Calculated properties

Q: What does DFT (r2SCAN) give for the GaFe3Mn (12-3) surface (P21/m)?
A: The electron work function is 3.8 eV.

Q: What does r²SCAN+rVV10 give for the Rh3InTe2S3 (010) surface (P212121)?
A: The electron work function is 4.7 eV.

Q: What does DFT (r2SCAN) give for the (10-12) surface of Ag3Al2C (P63/mmc)?
A: The electron work function is 4.1 eV.

Task: estimate the DFT (r2SCAN) result for the (110) surface of Ti3Ru6AlSi2 (C2/m).
Answer: electron work function 4.2 eV

Q: What does DFT (r2SCAN) give for the ScLaGe (001) surface (I4/mmm)?
A: The electron work function is 2.3 eV.

Task: estimate the DFT (r2SCAN) result for the ScMn4N5 (011) surface (Immm).
Answer: electron work function 4.4 eV

Q: What does DFT (r2SCAN) give for the fcc Fe (111) surface (Fm-3m)?
A: The electron work function is 4.8 eV.
Experimentally, Fe (γ, Fm-3m) has a work function of 4.31 eV (thermionic).

Q: What does DFT (r2SCAN) give for the (21-30) surface of Hf (P6/mmm)?
A: The electron work function is 3.9 eV.
In the lab, Hf (P63/mmc) shows a work function of 3.9 eV (commercially pure, 0.2-3% Zr).

Task: estimate the DFT (r2SCAN) result for the GaFe6 (01-15) surface (R-3m).
Answer: electron work function 3.8 eV

Task: estimate the DFT (r2SCAN) result for the AlOsRu6Ti6 (11-20) surface (R-3m).
Answer: electron work function 4.6 eV

Task: estimate the r²SCAN+rVV10 result for the MgLi4Si2 (10-17) surface (R-3m).
Answer: electron work function 3.2 eV

Q: What does DFT (r2SCAN) give for the ZnCu4AgO8 (110) surface (I-4m2)?
A: The electron work function is 5.7 eV.